## (0001) plane of low quartz (α-SiO2) with a silanol number of 9.7 OH/nm² (all geminal), ordered monolayer of the aminosilane C6H17NSi (O-H* + R-SiMe2(NMe2) → O-SiMe2R* + HNMe2, R = ethyl), coverage 2.44 molecules nm⁻², 2 per surface cell
rev-vdW-DF2 results
remark: not checked against measurements
ΔE_rxn per molecule (vs uncoated surface + gas, negative if favourable): -0.73 eV
reaction energy per unit area relative to the uncoated surface and gas-phase molecules (negative = favorable): -1.8 eV/nm²

## low-density amorphous structure of InGaZnO4 at 5.24 grams per cubic centimetre, O atom (bonded to 2 In, 1 Ga and 1 Zn; to 1 In, 1 Ga and 1 Zn without the defect; 2.88 Å from the defect) at interstitial H (charge -1; as H on metal; nearest metals In at 1.7 Å, Ga at 2.7 Å, Zn at 3.0 Å, Zn at 3.3 Å and Ga at 3.5 Å)
HSE06 on r2SCAN geometries results
remark: such values missed their lab check; a learned potential made the glass; usually not the lowest form at this charge
oxygen-17 quadrupolar coupling C_Q: 3.42 MHz

## the gas-phase dissociation SnI2⁺ (rearranged) → SnI + I⁺
ωB97M-V//ωB97X-D3(BJ) results
remark: not checked against measurements
dissociation energy at 0 K: 4.09 eV

## bulk solid NiCl2 (R-3m), etch reaction NiCl2(s) + 2 CH3OH(g) → Ni(OCH3)2(g) + 2 HCl(g)
HSE06-D3(BJ)//r2SCAN+rVV10 results
remark: only r2SCAN+rVV10 has a lab check's verdict
total reaction energy per atom removed: 4.12 eV

## a-SiCN:H with 39 at.% H (modeled as Si36N22C28H54), reaction Si-H + H2 → Si-H + H2 of one molecule with one Si-H bond, one 1.46 Å bond chosen for a low-energy final state, first coordination shell 1 H + 3 N around the attacked Si and 1 Si around the leaving H
PBE0-D3(BJ) on r2SCAN+rVV10 geometries results
remark: the same calculation in r2SCAN+rVV10 missed its lab check on reaction energies; the glass is a bond-switching model; an exchange, so it measures only a rearrangement of the glass
ΔE_rxn (vs. free molecule + empty glass, by-product removed to the gas phase, negative = favourable): -0.38 eV

## diamond cubic Si (Fd-3m), interstitial Cu, net spin 0 μB at charge +1 and 1 μB at charge 0
HISS results
remark: depends on the cell's size; such values missed their lab check
FWHM at 0 K of the luminescence from electron capture by a centre of charge +1: 0.04 eV
PL band width W(0 K) for hole capture by the 0 state: 0.04 eV

## reaction 2 Ni(CH2CHCH2)Cp(g) + SiHCl3(g) + 3 H2(g) → Ni2Si(s) + 2 CpH(g) + 2 CH3CHCH2(g) + 3 HCl(g)
CCSD(T) with measured sublimation enthalpies and rev-vdW-DF2's formation energy of the solid results
enthalpy of reaction at 298 K: -0.49 eV

## amorphous In-Ga-Zn oxide (In:Ga:Zn = 4:2:3), Zn atom (bonded to 5 O; 2.29 Å from the defect) at an O vacancy holding one H (charge -1; as H on metal; the missing O was bonded to 2 In and 2 Zn; nearest metals In at 2.1 Å, Zn at 2.2 Å, Zn at 2.3 Å, In at 2.4 Å and In at 2.8 Å)
DFT-r2SCAN results
remark: not checked against measurements; a learned potential made the glass; it may ionize in a larger cell; metals trap two of the electrons, and in HSE06 such forms are almost never as stable as charge +1; without the cell's charged background, about 0.2 eV higher per unit of positive charge; with the core hole its sign may differ
initial-state chemical shift of the Zn 1s binding energy from its mean in the defect-free film: 0.07 eV
initial-state contribution to the Zn 1s binding energy shift, referenced to the same atom with no defect present: 0.29 eV

## wurtzite GaN with 8.33% Gd on the cation sublattice, (0001) film, -3% biaxial strain, Ga44Gd4N48 SQS cell, homogeneous polarization switching via the h-BN-like structure
HSE06 on r2SCAN+rVV10 geometries results
remark: 4f levels left out
computed VBM–CBM gap (at the transition state): 2.5 eV

## C2H5 adsorbate on the Co/Si-terminated CoSi2(110) facet
rev-vdW-DF2 results
minimum bond length from adsorbed-species carbon to surface silicon: 1.93 Å
C–H bond length in the adsorbate: 1.10 Å
adsorbate C–C bond length: 1.53 Å

## HfO2 (Pca21), Si on Hf's site next to a vacancy of O, in its lowest form at each charge
DFT-HSE06 results
remark: the supercell may bias an open shell's anisotropy; its two charges lie on unlike sites or axes; a charge isn't stable at this strain; not checked against measurements
ε(+2/+1) − E_VBM at ΔV/V = +1.5% (hydrostatic): 4.248 eV
thermodynamic transition level ε(+2/+1) relative to the valence band maximum under +2% biaxial strain in the (001) plane: 4.242 eV

## W (Im-3m, cubic), stretched along [111], otherwise unconstrained
RPBE results
remark: not checked against measurements
nominal tensile strain at the stress maximum: 25 %